Computed values

Compound, Symmetry, Functional, Result
tetragonal ZrSnBi, P4/nmm, r²SCAN+rVV10, Fermi-level density of states g(EF) in the presence of SOC 0.33 per eV per atom
CaMgAu2, R-3m, r²SCAN, ⟨V_Bader⟩(Ca) 13.9 Å³; ⟨V_Bader⟩(Mg) 7.2 Å³; ⟨V_Bader⟩(Au) 33.6 Å³
monoclinic SrMoO3(HAsO4)·H2O, C2/c, r²SCAN, me* along b 1.3 m₀; effective mass mn* for electrons 6° away from the a axis 1.9 m₀; me* at 6° from the ab-plane normal 2.6 m₀
olivine-type Yb2ZnS4, -, r²SCAN, Fermi-level density of states g(EF) in the presence of SOC 0.40 per eV per atom
ScUS3, Cmcm, r²SCAN, hole mass along the b-axis 0.86 m₀; hole mass along the a-axis 1.4 m₀; hole mass parallel to the c-axis 2.0 m₀
orthorhombic Ra2YCu2CoO7, Pmmm, r²SCAN+U, me* along b 0.27 m₀; electron mass parallel to the a-axis 1.8 m₀; electron effective mass along [001] 8.4 m₀
monoclinic La2ScGa2, C2/m, r²SCAN, total magnetic moment per atom 0.08 μB/atom
Sc10Ge4N3, I4/mmm, r²SCAN, CIELAB lightness L* 69; a* -1; CIELAB b* -1; C* 1
Sm3CoGaS7, P63, r²SCAN, NN Ga–S separation 2.24 Å; NN Co–S separation 2.45 Å; NN Sm–S separation 2.80 Å
trigonal SrLaPd2P2, P-3m1, r²SCAN, occupation n_5d per La atom 2.0; occupation n_4f per La atom 0.2; centre of gravity of the occupied La 4f states with respect to the Fermi energy -1.87 eV; occupation n_4d per Pd atom 9.3; centre of gravity of the occupied Pd 4d states with respect to the Fermi energy -3.23 eV; occupation n_3p per P atom 4.1
tetragonal CaPt2Si2, P4/nmm, r²SCAN, CIELAB lightness L* 81; a* -3; CIELAB b* 12; C* 13
monoclinic K2CaCd2O4, C2/m, r²SCAN, occupation n_3p per K atom 6.0; occupied K 3p band center relative to the valence band maximum -12.30 eV; occupation n_4d per Cd atom 9.9; occupied Cd 4d band center relative to the valence band maximum -6.92 eV; occupation n_2p per O atom 5.3; occupied O 2p band center relative to the valence band maximum -1.24 eV